DFT results

Crystal  Symmetry  Functional  Result
InWO₄  Cmmm, orthorhombic  mBEEF  density of states within about 0.2 eV of the Fermi level 0.189 states/eV per atom
Ta₈MnMo  P1̄, triclinic  PET-OMat-S (machine-learned potential)  energy of formation -0.07 eV/atom